Simulation summary

Q: What does AM05 give for the (11-20) surface plane of hexagonal Au1 Ca1 P1 [P63/mmc, hexagonal] (6.3 Å film)?
A: The ionisation energy is 3.9 eV.

Q: What does optPBE-vdW give for cubic Li2 Si1 Zn1 [F-43m, cubic] (remark: doubtful: it includes the strain energy of another functional's geometry)?
A: The formation energy from the elements is -0.3 eV/atom.

Task: estimate the r2SCAN-L result for neutral Rh_V in rhombohedral Hf2 Rh1 V3 [R-3m, rhombohedral] (24-atom cell, from the pure elements) (remark: doubtful: it includes the strain energy of another functional's geometry).
Answer: defect formation energy -0.9 eV

Task: estimate the evGW0@r2SCAN result for LiNbO3-type MgTiO3 [R3c].
Answer: calculated maximum gap around the Fermi energy 6.186 eV and calculated HOMO-LUMO gap 6.186 eV
As measured, MgTiO3 (R-3) has a band gap of 3.7 eV (298 K).

Q: What does LDA give for a neutral C interstitial in Y6AlSb2 [P-62m] (27-atom cell, from the pure elements) (remark: doubtful: it includes the strain energy of another functional's geometry)?
A: The defect formation energy is -0.8 eV.

Task: estimate the r2SCAN result for Cl_F in cubic F1 H3 K4 [Pm-3m, cubic] (1 in 4).
Answer: lattice parameter a 5.629 Å, average distance from the dopant site to its 6 nearest neighbors 3.021 Å and volumetric strain based on volume per atom 5.324 %

Q: What does PBEsol give for a neutral Be vacancy in BeNi2Si [P4/mmm] (32-atom cell, from the pure elements)?
A: The defect formation energy is 1.5 eV.

Task: estimate the LDA result for the (001) surface plane of tetragonal Na4 Se4 Sn1 [P-421c, tetragonal] (10.9 Å film).
Answer: ionisation energy 5.6 eV

Q: What does MACE-MPA-0 (machine-learned potential) give for the (001) surface plane of tetragonal K1 O4 Ru1 [I41/a, tetragonal] (12.6 Å film)?
A: The E_surf is 0.1 J/m^2.

Q: What does r2SCAN give for the (100) surface plane of monoclinic C2 N3 Ti3 Zr2 [C2/m, monoclinic] (17.9 Å film)?
A: The mean NN distance is 2.113 Å, the height difference between the highest and lowest nuclei in the film is 16.85 Å and the minimum distance between any two atoms is 1.964 Å.

Q: What does HISS give for orthorhombic Ga2 Ir2 Mg1 Ni1 Zr3 [Amm2, orthorhombic]?
A: The calculated energy gap is 0.0 eV.

Task: estimate the optB88-vdW result for orthorhombic N1 O1 Zn2 Zr4 [Amm2, orthorhombic].
Answer: calculated energy gap 0.0 eV

Task: estimate the HSE06 result for Cd2HgSeTe2 [Cmc21].
Answer: formation energy from the elements -0.5 eV/atom

Q: What does MACE-MPA-0 (machine-learned potential) give for orthorhombic Ba3 O14 Sb4 Sr1 [Amm2, orthorhombic]?
A: The arithmetic mean of the Voigt and Reuss shear moduli is 42.76 GPa, the E_VRH is 112.6 GPa, the maximum phonon frequency at Γ (simulation cell) is 712.0 1/cm, the polycrystalline Poisson's ratio ν (Hill average) is 0.316, the longitudinal sound speed in the polycrystalline material is 5.207 km s⁻¹ and the S-wave velocity of the polycrystalline material is 2.699 km s⁻¹.

Task: estimate the N12 result for Cd_Ca in tetragonal Au1 Ca2 Pd1 [P4/mmm, tetragonal] (1 in 16).
Answer: N(E) within ~0.4 eV of EF 0.442 states/eV per atom

Q: What does GW (G₀W₀@r2SCAN) give for the (100) surface of MgC2 [P42/mnm] (7.8 Å film)?
A: The calculated energy gap is 5.1 eV.

Q: What does PBEsol give for tetragonal H1 I2 K1 [I4/mcm, tetragonal]?
A: The V/N is 33 Å^3/atom.

Q: What does MACE-MPA-0 (machine-learned potential) give for V substituting for Ta in Hf2Ta2CN3 [P-3m1] (1 in 8)?
A: The substitution energy E_sub is 0.5 eV.

Task: estimate the HSE06 result for tetragonal As1 Cu1 In2 S2 [I-4m2, tetragonal].
Answer: calculated energy gap 0.6 eV

Q: What does r2SCAN give for the (110) surface plane of tetragonal Cu1 La1 Y2 [P4/mmm, tetragonal] (9.9 Å film)?
A: The mean NN distance is 2.907 Å, the height difference between the highest and lowest nuclei in the film is 7.360 Å and the minimum distance between any two atoms is 2.812 Å.

Q: What does HSE06 give for monoclinic Mg3 Se3 Te1 Zn1 [Pm, monoclinic]?
A: The lattice parameter a is 6.904 Å, the unit-cell edge length b is 4.269 Å, the cell parameter along the c axis is 7.375 Å, the theoretical density is 3.841 g cm⁻³, the mean NN distance is 2.550 Å and the average distance d_avg from Zn to the 4 nearest atoms is 2.560 Å.

Q: What does r2SCAN give for Hf_Y in CsCl-type YIn (1 in 16)?
A: The lattice parameter a is 3.738 Å, the average distance from the dopant site to its 8 nearest neighbors is 3.172 Å and the volumetric strain based on volume per atom is -1.296 %.

Task: estimate the vdW-DF3-opt1 result for cubic N2 Rb1 V1 [Fd-3m, cubic].
Answer: incompressibility 113 GPa

Task: estimate the PBEsol result for the (010) surface plane of orthorhombic Ba2 S3 Se1 Ti1 [Immm, orthorhombic] (12.2 Å film).
Answer: calculated lowest direct bandgap 0.381 eV